Simulation summary

r2SCAN on r2SCAN+rVV10 geometries run on bare Ir(111) slab, reacted SiH3(NiPr2) (split into C6H14NSi (on Ir) and 3 × H (on Ir)), at a coverage of 0.98/nm² (remark: other products may be lower) finished: Φ_(surface+adsorbate) = 4.27 eV
r2SCAN on r2SCAN+rVV10 geometries run on clean NiSi(010) surface (indexed in Pnma with b as the shortest axis), intact adsorbed SiH2Cl2, at a coverage of 0.89/nm² (remark: the thin slab distorts; the surface is metastable, as it has a lower form; at best metastable, as a reacted form is lower) finished: Φ_(surface+adsorbate) = 4.87 eV
r2SCAN on r2SCAN+rVV10 geometries run on bare Ru(0001) slab, adsorbed product of the step Pt(MeCp)Me3 → C9H15Pt* + H* (Pt(MeCp)Me3 dissociates at a C-H bond of the ring's methyl), at a coverage of 0.99/nm² (remark: the product may have lower forms) finished: Φ_(surface+adsorbate) = 3.50 eV
r2SCAN on r2SCAN+rVV10 geometries run on bare Mo(110) slab, reacted SiMe3(NMe2) (split into C4H12NSi (on Mo) and CH3 (on Mo)), at a coverage of 0.89/nm² (remark: other products may be lower) finished: Φ_(surface+adsorbate) = 3.48 eV